Simulation summary

DFT (LDA) predicts that TiMoRu2 (P4/mmm, No. 123) (+1.6% (100) biaxial strain) (remark: doubtful: the average over energy may be far from the value at the Fermi level itself, and can even change the other way) has a density of states within about 0.2 eV of the Fermi energy of 0.796 states/eV per atom.
hybrid DFT (HSE06) gives RuZn4Cd2 (I4/mmm) an elastic modulus C33 of 138.0 GPa, an elastic modulus C44 of 63.78 GPa, a ν (Hill average) of 0.282, a polycrystalline longitudinal sound velocity of 4.468 km/s, a polycrystalline shear wave velocity of 2.464 km/s and a θ_D from elastic constants of 316.6 K.
DFT (r2SCAN) predicts that Pd4AuCuSn2 (Pmmm, No. 47) (-1.5% (001) biaxial strain) has a V/N of 16.0 Å³ per atom.
PET-OMat-S (machine-learned potential) predicts that Rb2Sc2Bi2S (I4/mmm, No. 139) has a lowest ω_opt(Γ) (< 0 if imaginary) of 46.02 1/cm.
DFT-PBEsol gives CaPb2Te2Se (Immm) a V/N of 31.2 Å³ per atom.
HISS gives Ni5PbAs (P4/mmm) (on the lattice of Ni5GeAs) a calculated VBM–CBM gap of 0.00 eV.
DFT (r2SCAN) predicts that Hf2Ta5 (I4/mmm, No. 139) has a density of 15.53 g/cc, an average nearest-neighbor distance of 2.876 Å, an a of 3.338 Å, a cell parameter along the c axis of 24.21 Å and a Hf-site bond length averaged over the 14 nearest neighbours of 3.224 Å.
DFT (r2SCAN) predicts that SiO2 (Ama2, No. 40) (under 8 GPa) has an electron band mass of 0.50 mₑ. Measurements on SiO2 (amorphous) find an electron mass of 0.5 m_e (film, tunnelling effective mass, thermally grown thin oxide, Fowler-Nordheim tunnelling).